Calculated properties

S [Pm-3m], +1% uniaxial strain along [111] | TPSS (remark: doubtful: the k-mesh, or the interpolation on it, may be too coarse) | energy difference ΔE with respect to the unstrained lattice -0.393 meV atom⁻¹ | uniaxial stress (tension positive) -0.253 GPa
aluminum nitride [F-43m], under biaxial strain of -1% in the (111) plane | PET-OMAD-S (machine-learned potential) | energy difference ΔE with respect to the unstrained lattice 3.008 meV atom⁻¹ | average in-plane normal stress (+ tensile, − compressive) -4.738 GPa
Pb₂MgTeO₆ [Fm-3m], +1.5% biaxial (001) strain at constant perpendicular cell length | r2SCAN meta-GGA | energy difference ΔE with respect to the unstrained lattice 5.393 meV atom⁻¹ | average in-plane normal stress (+ tensile, − compressive) 4.334 GPa
ordered Sc₀.₅In₀.₅N [P4/mmm], uniaxially strained by +1% along [110], zero transverse strain | DFT-LDA | energy difference ΔE with respect to the unstrained lattice 1.275 meV atom⁻¹ | uniaxial stress (tension positive) 3.421 GPa
In8Te2Se3S3 [P3m1], -0.8% uniaxial strain along [1-100] | PBE+D3(BJ) | energy difference ΔE with respect to the unstrained lattice 0.327 meV atom⁻¹ | uniaxial stress (tension positive) -0.427 GPa
NiPt₃Si₄ [Pm], under biaxial strain of -0.5% in the (001) plane | MACE-MPA-0 (machine-learned potential) | energy difference ΔE with respect to the unstrained lattice 0.558 meV atom⁻¹ | average in-plane normal stress (+ tensile, − compressive) -1.238 GPa
InY₂N₃ [P-3m1], uniaxial [0001] strain of +2% | PET-OMAD-S (machine-learned potential) | energy difference ΔE with respect to the unstrained lattice 4.366 meV atom⁻¹ | uniaxial stress (tension positive) 5.190 GPa
BST50 [P4mm], under biaxial strain of +3% in the (001) plane | GGA-PBEsol | energy difference ΔE with respect to the unstrained lattice 20.99 meV atom⁻¹ | average in-plane normal stress (+ tensile, − compressive) 9.139 GPa